Computed values

- bare amorphous HfO2, reaction [C6H5N]H* + MoO2Cl2 → [C6H5N]MoO2Cl* + HCl at a full inhibitor layer of aniline (bound by aniline → C6H6N* + H*; 1.7 per nm²), less one molecule per cell,, 1.19 nm² cell, gas at 10 Pa: transition-state theory on optB88-vdW//r2SCAN+rVV10 (remark: not checked against measurements; one patch of a glass that a learned potential made; the reference layer relaxed to a lower form; with estimated vibrations) log10(net TOF / s⁻¹) at 250 °C, without competing reactions 4.2, log10(net TOF / s⁻¹) at 400 °C, without competing reactions 4.2, log10(net TOF / s⁻¹) at 550 °C, without competing reactions 4.1